ZnTe [F-43m], C on Te's site, charge -2, no free-carrier scattering, 1e20 defects/cm³
functional: HSE06 (partly with r2SCAN force constants) + T-matrix and Boltzmann transport
remark: the same calculation in r2SCAN missed its lab check on dopants that give free carriers; the defect's scattering is probably a little low
reduction of the lattice thermal conductivity at 300 K: 35 %
added thermal resistivity at 300 K: 30 m K/kW